Calculated properties

| Formula | System | Theory | Remark | Result |
|---|---|---|---|---|
| amorphous GeS2 | reaction S-S + CH3OH → S-OCH3 + H-S of one molecule with one S-S bond, at one 2.06 Å bond picked for a low transition state, with the attacked S bonded to 1 S and 1 Ge, and the leaving S to 1 S and 1 Ge at an angle of 93° to the bond | r2SCAN+rVV10 | this method missed its lab check on reaction energies; a learned potential made the glass | reaction energy (from the free gas and the empty glass, negative if favourable) 0.69 eV |
| reaction cyclo[CH(Si)CHCHCHCH]* → (Cp)* + Si* on Ni/Si-terminated NiSi(010) (axes b < a < c) | - | rev-vdW-DF2 | not checked against measurements | reaction energy (each species adsorbed separately) -0.33 eV |
| Si0.5Ge0.5(100)-(2×1):Cl (one Cl per dimer atom) | etch step (*Si)GeCl3 + *Si-Cl → *Si-*Si + GeCl4(g), where the two that stay were already bonded before the step (GeCl4 leaving, with a neighbour's Cl; once the site has reacted with 2 HCl), initial coordination shell of the reacting Ge: 3 Cl at 2.15, 2.15 and 2.15 Å plus 1 Si at 2.43 Å, scissile bond 2.43 Å, supercell area 1.22 nm² | HSE06-D3(BJ)//r2SCAN+rVV10 with a ωB97M-V cluster correction | r2SCAN+rVV10 missed its lab check on desorption; includes the strain of a crowded layer; may include the relief of strain in an etched pit; one random arrangement of the alloy | reaction energy (to the separated products) 2.08 eV |
| I abstraction by adsorbed Al(N(CH3)2)2 from CuI* to form Al(N(CH3)2)2I* and Cu* over θ phase CuAl2(101) terminated by Al and Cu | - | r2SCAN+rVV10//rev-vdW-DF2 | this method puts whole depositions too far uphill | reaction energy (each species adsorbed separately) -0.28 eV |
| the reaction MoBr4* + SiCl3* → MoBr3* + SiBrCl3* on Si-terminated Mo5Si3(110) | - | optB88-vdW//rev-vdW-DF2 | this method puts whole depositions too far uphill | reaction energy (each species adsorbed separately) -0.37 eV |
| elementary step CCHCHCHCO* + * → CCHCHCHC* + O* on Ir(100) | - | RPBE//rev-vdW-DF2 | not checked against measurements | reaction energy (each species adsorbed separately) 0.14 eV |
| reaction Al(N(CH3)2)2(Cp)* → Al(N(CH3)2)2* + (Cp)* on Al/Cu-terminated η2-CuAl(001) (axes b < c < a) | - | optB88-vdW//rev-vdW-DF2 | this method puts whole depositions too far uphill; an adsorbate's ring lies on the surface, and has nearly left its metal | reaction energy (each species adsorbed separately) -0.27 eV |
| elementary step CH3CH(CH3)CH3* + * → CH3CH(CH2)CH3* + H* on NiAl(100) with Al termination | - | optB88-vdW//rev-vdW-DF2 | not checked against measurements | reaction energy (each species adsorbed separately) -0.61 eV |
| H2(ads) → 2 H(ads) on Si-terminated Mo3Si(110), Cl precoverage 8.9 nm⁻² | A = 1.35 nm² | r2SCAN+rVV10//rev-vdW-DF2 | not checked against measurements | reaction energy (each species adsorbed separately) -0.72 eV |
| the reaction Si2H6* → 2 SiH3* on Si-terminated IrSi(011) (axes b < a < c) precovered with 4.4 PF3 per nm² | 1.57 nm² cell | rev-vdW-DF2 | not checked against measurements; an adsorbed state may be short-lived | reaction energy (each species adsorbed separately) -0.85 eV |
| the reaction MoO(OH)Br2* + H* → MoOBr2* + H2O* on Mo/Si-terminated tetragonal MoSi2(110) | - | optB88-vdW//rev-vdW-DF2 | this method puts whole depositions too far uphill | reaction energy (each species adsorbed separately) 0.42 eV |
| loss of one H atom from adsorbed CH3CH(CH2)NCHCNC(CH3)CH3 to the Co/Si-terminated CoSi2(110) surface, leaving CH3CH(CH)NCHCNC(CH3)CH3* and H* | - | optB88-vdW//rev-vdW-DF2 | not checked against measurements | reaction energy (each species adsorbed separately) 0.17 eV |
| In2O3(111) (bixbyite, Ia-3, fluorinated surface, 3.4 F/nm²) | ligand transfer F* + AlCl(CH3)2 → CH3* + AlFCl(CH3), which hands CH3 to a top In atom (originally bonded to 3 O and 3 F; already with 1 CH3 in place of as many F), cell area 1.78 nm² | ωB97M-V//r2SCAN+rVV10 | not checked against measurements; the ligand ends on another atom | reaction energy (from the separated reactants to the separated products) -0.34 eV |
| HCOOH* → CHOH* + O* on EtCp-precovered Mo(110) (2.3 EtCp/nm²) | A = 1.75 nm² | optB88-vdW//rev-vdW-DF2 | not checked against measurements | reaction energy (each species adsorbed separately) -1.05 eV |
| β-Si3N4(0001) with surface group densities of 6.0 nm⁻² for NH2 and 6.0 nm⁻² for NH | etch step (*N)2(*NH)Si(SH) + HF(g) → (*N)2SiF(SH) + *NH2 (HF breaking the Si-N back bond (to *NH)), in-plane cell area of 1.50 nm² | r2SCAN+rVV10 | not checked against measurements; the path runs on past a lower adduct | reaction energy (from the separated reactants to the product) 1.31 eV |
| amorphous hydrogenated silicon-rich nitride (SiN:H) with 13 atomic percent hydrogen (simulation cell Si52N56H16) | reaction Si-Si + HCl → Si-Cl + H-Si of one molecule with one Si-Si bond, 3-bond average, typical sites | r2SCAN+rVV10 | this method missed its lab check on reaction energies; the glass is a bond-switching model; many such bonds gave no path; at some sites the attacked bond doesn't fully break | reaction energy (from the free gas and the empty glass, negative if favourable) 0.83 eV |
| the reaction Zn(Me-amd)(C2H5)* → Zn(C2H5)* + Me-amd* on Ni(111) | Me-amd: N,N'-dimethylacetamidinate | r2SCAN+rVV10//rev-vdW-DF2 | this method puts whole depositions too far uphill | reaction energy (each species adsorbed separately) -0.32 eV |
| Ge(111), with one H on each top Ge atom | etch step (*Ge)3GeF + HF(g) + NH3(g) → (*Ge)2GeF2 + *GeH + NH3(g) (HF breaking the Ge-Ge back bond, with NH3 as the proton's relay), 1.25 nm² cell | r2SCAN+rVV10 | not checked against measurements | reaction energy (from the separated reactants to the separated products) 0.24 eV |
| LaAlO3 in non-crystalline form | reaction Al-O + HCl → Al-Cl + H-O of one molecule with one Al-O bond, at one 1.74 Å bond picked for a low transition state and for a low product, with the attacked Al bonded to 4 O, and the leaving O to 2 Al and 1 La at angles of 121° and 143° to the bond | r2SCAN on r2SCAN+rVV10 geometries | the same calculation in r2SCAN+rVV10 missed its lab check on reaction energies; a learned potential made the glass; other bonds change too; the search is unsure in glasses with a metal; the molecule splits at another bond first; the attacked bond doesn't fully break | reaction energy (from the free gas and the empty glass, negative if favourable) -1.14 eV |
| hydroxylated β-Ga2O3(010) surface (5.8 terminal OH nm⁻², 5.8 bridging OH nm⁻²) | reaction O-H* + O-Ga(OH)2* → (O)2Ga(OH)* + H2O (condensation; following O-H* + GaMe3 → O-GaMe2* + CH4 and then O-GaMe2* + H2O → O-GaMe(OH)* + CH4 and then O-GaMe(OH)* + H2O → O-Ga(OH)2* + CH4; the grafted Ga is bonded to one O and one OH of the surface), surface supercell of 1.37 nm² | ωB97M-V//r2SCAN+rVV10 | not checked against measurements; may be largely strain | reaction energy (to the separated products) 1.75 eV; reaction energy (to the adsorbed products, before desorption) 0.51 eV; desorption energy of the gaseous product 1.24 eV |
| the reaction CH2OH* → HCHO* + H* on Al/Ru-terminated RuAl(110) | - | optB88-vdW//rev-vdW-DF2 | not checked against measurements | reaction energy (each species adsorbed separately) -0.91 eV |
| the reaction Al(C2H5)F* → Al(C2H5)* + F* on Al-terminated D023-ZrAl3(110) | - | RPBE//rev-vdW-DF2 | this method puts whole depositions too far uphill | reaction energy (each species adsorbed separately) 0.09 eV |
| the reaction Si2H6* + F* → SiH3SiH2* + HF* on Si/Ti-terminated Ti5Si3(0001) | - | rev-vdW-DF2 | not checked against measurements; the program warned about an electronic state | reaction energy (each species adsorbed separately) 1.97 eV |
| reaction Si3H8* → SiH3SiHSiH3* + H* on Si-terminated MnP-type RhSi(011) (axes b < a < c) precovered with 4.4 CH2CHCH2 per nm² | A = 1.58 nm² | rev-vdW-DF2 | not checked against measurements; the layer rearranges into a higher form than its reference, and a lower one may exist; a pose with a barely broken bond is lower; an adsorbed state may be short-lived | reaction energy (each species adsorbed separately) -0.43 eV |
| elementary step CH3OH* + Br* → CH3O* + HBr* on W(110) | - | rev-vdW-DF2 | not checked against measurements | reaction energy (each species adsorbed separately) 1.02 eV |
| the reaction N2O* → NO* + N* on Ru(0001) precovered with 0.6 cymene per nm² | 1.59 nm² cell, cymene: p-cymene | r2SCAN+rVV10//rev-vdW-DF2 | not checked against measurements | reaction energy (each species adsorbed separately) -2.32 eV |
| BSG oxide with a 4:15 B-to-Si atomic ratio (simulation cell Si30B8O72) | reaction Si-O + H2 → Si-H + H-O of one molecule with one Si-O bond, attack at the Si of one SiO4 unit, 1.63 Å bond taken as typical, leaving O shared by 2 Si with a bridging angle of 126° | r2SCAN on r2SCAN+rVV10 geometries | the same calculation in r2SCAN+rVV10 missed its lab check on reaction energies; the glass is a bond-switching model | reaction energy (from the free gas and the empty glass, negative if favourable) 1.60 eV |
| decomposition of adsorbed SiFI to adsorbed SiI and adsorbed F on silicon-terminated HfSi(210) (indexed with b < c < a) | - | rev-vdW-DF2 | not checked against measurements | reaction energy (each species adsorbed separately) -0.30 eV |
| the reaction cyclo[CH(SiCl3)CHCHCHCH]* → (Cp)* + SiCl3* on Si-terminated ZrSi2(021) (axes c < a < b) | - | rev-vdW-DF2 | not checked against measurements | reaction energy (each species adsorbed separately) -0.45 eV |
| mono-Cl-terminated Si(100)-(2×1) (one Cl bonded to each dimer atom) | etch step (*Si)2(*SiCl)SiCl + F(g) → (*Si)2SiClF + *SiCl• (F• breaking the Si-Si dimer bond), cell area 1.18 nm² | HSE06-D3(BJ)//r2SCAN+rVV10 with a CCSD(T) cluster correction | not checked against measurements | reaction energy (from the separated reactants to the product) -3.61 eV |
| AlH(CH3)2* → AlH(CH3)* + CH3* on Ta-precovered, Al-terminated Al3Ta(110) (17.9 Ta/nm²) | A = 1.4 nm² | rev-vdW-DF2 | this method puts whole depositions too far uphill; it may split as it lands; an adsorbed state may be short-lived | reaction energy (each species adsorbed separately) -0.60 eV |
| Ge(001)-(2×1):H surface, apart from the reacting sites | reaction CH3* + H* → CH4(g) (recombinative desorption) at neighbouring atoms of two dimers in one row (Ge-CH3 and Sn-H), surface supercell of 2.56 nm² | r2SCAN+rVV10 | not checked against measurements | reaction energy (to the separated products) 0.87 eV; reaction energy (to the adsorbed products, before desorption) 0.71 eV; desorption energy of the gaseous product 0.16 eV |